Calculations on antimony-doped α-Ga2O3 (R-3c), 3.12% Ga-site substitution, 1.3×10²¹ cm⁻³ (periodic array of neutral dopants, at the undoped r2SCAN lattice, no spin-orbit coupling) with HSE06 on r2SCAN geometries (remark: not checked against measurements) yield a calculated host Eg without dopants of 4.616 eV and a calculated occupied–unoccupied gap of the doped cell on the sampled k-grid of 2.046 eV.

Calculations on bulk AlN (P63mc) in which tellurium occupies 6.25% of the nitrogen positions (impurity density 3.0×10²¹ cm⁻³) (periodic array of neutral dopants, at the undoped r2SCAN lattice, no spin-orbit coupling) with LAK on r2SCAN geometries (remark: not checked against measurements) yield a calculated host Eg without dopants of 5.365 eV.

Calculations on 2H-MoTe2 (P63/mmc) with Ta on 4.17% of the Mo sites (5.4×10²⁰ cm⁻³) (bulk layered crystal, periodic array of neutral dopants, at the undoped r2SCAN+rVV10 lattice, no spin-orbit coupling) with TASK on r2SCAN+rVV10 geometries (remark: not checked against measurements) yield a calculated host Eg without dopants of 1.085 eV.

With HSE06 on r2SCAN geometries, we obtain for AlSb (F-43m) with C replacing 3.12% of the Al atoms (5.4×10²⁰ cm⁻³) (periodic array of neutral dopants, at the undoped r2SCAN+rVV10 lattice, no spin-orbit coupling) (remark: not checked against measurements) a calculated host Eg without dopants of 1.739 eV and a calculated bandgap shift upon doping, measured between the host-like band edges of -0.016 eV.

With HSE06 on r2SCAN geometries, we obtain for bulk AlN (P63mc) in which sulfur occupies 6.25% of the nitrogen positions (impurity density 3.0×10²¹ cm⁻³) (periodic array of neutral dopants, at the undoped r2SCAN lattice, no spin-orbit coupling) (remark: not checked against measurements) a calculated host Eg without dopants of 5.584 eV.

Calculations on InAs (F-43m) with a substitutional chlorine concentration of 1.1×10²¹ cm⁻³ (6.25% of the arsenic sublattice) (periodic array of neutral dopants, at the undoped r2SCAN+rVV10 lattice, site symmetry mm2, no spin-orbit coupling) with DFT-r2SCAN (remark: not checked against measurements) yield a calculated host Eg without dopants of 0.128 eV.

Calculations on wurtzite CdS (P6₃mc) in which In replaces 6.25% of the Cd atoms, a dopant density of 1.2×10²¹ cm⁻³ (periodic array of neutral dopants, at the undoped r2SCAN+rVV10 lattice, no spin-orbit coupling) with HSE06 on r2SCAN geometries (remark: not checked against measurements) yield a calculated host Eg without dopants of 2.215 eV.